Zn2SrSb2O8 [#147] by HSE → density 4.342 g/cm³, mean distance to the nearest neighbour 1.926 Å, lattice constant a 5.667 Å, lattice constant c 8.111 Å, mean distance from Zn to its 4 nearest neighbours 1.956 Å
Ti-Ta-Al compound Ti2TaAl3 [#65], neutral Ti vacancy defect, 36-site supercell by r²SCAN → density of states within about 0.4 eV of the Fermi level 0.661 states/eV per atom
Al2GaAsSb2 [#8], (010) surface plane, 6.4 Å thick layer by GGA-PBEsol → work function 4.99 eV
V-Mo-Ru compound V2MoRu [#123] by HSE → density of states within about 0.4 eV of the Fermi level 0.374 states/eV per atom
In3Se2S2 [#12], (010) surface plane, 7.7 Å thick layer by GGA-PBEsol → surface energy 0.35 J/m2
Pd8SbP2 [C2/m], Ag substituting for Pd (site 3 of 3), 6.25% Ag by HSE → density of states within about 0.4 eV of the Fermi level 0.279 states/eV per atom
rutile GeO2 [P42/mnm], Nb substituting for Ge, 1 in 16 by DFT-LDA (remark: doubtful: it includes the strain energy of another functional's geometry) → substitution energy -1.39 eV
LaInO (lanthanum indium oxide) [#129] by r²SCAN → lattice constant a 4.093 Å, lattice constant c 8.574 Å, density 6.238 g/cm³, mean distance to the nearest neighbour 2.636 Å, shortest distance between two atoms 2.371 Å
Ti2TaBi [P4/mmm], (110) surface, 7.4 Å film by HISS (remark: doubtful: it includes the strain energy of another functional's geometry) → surface energy 1.43 J/m2
fcc Co, (110) surface plane, 6.1 Å thick layer by MEAM (force field) → surface energy 2.09 J/m2; vs observed: Co (Fm-3m): mean surface energy = 2.282 J/m² (high temperature, near melting point)
Cs2Cd2AsBi [#99], neutral As vacancy defect, 24-atom cell, μi = μi(pure element) by SG4 (remark: doubtful: it includes the strain energy of another functional's geometry) → defect formation energy 1.83 eV
Mo2Ga2C (molybdenum gallium carbide) [#194], Zn at the Mo position, substitution level 1/16 by HSE → density of states within about 0.4 eV of the Fermi level 0.255 states/eV per atom